Calculated properties

Within r2SCAN meta-GGA, trigonal Ta2V4O9 [P-3c1] (temperature: 300) is found to have a share of the heat-carrying phonons' scattering that is by four-phonon collisions at 300 K by the Boltzmann equation in r2SCAN of 4.7 % and a free path beyond which half of the heat is carried at 300 K by the Boltzmann equation in r2SCAN of 111.6 nm.
Within r2SCAN meta-GGA, monoclinic Na2CaTi3W3FeCo5As9 [Cm] (temperature: 300) is found to have a share of the heat-carrying phonons' scattering that is by four-phonon collisions at 300 K by the Boltzmann equation in r2SCAN of 4.1 % and a free path beyond which half of the heat is carried at 300 K by the Boltzmann equation in r2SCAN of 35.8 nm.